Calculated properties

## TaSc₂Ru₃ (space group P4/mmm)
r²SCAN results
density of states within about 0.2 eV of the Fermi energy: 0.280 states/eV per atom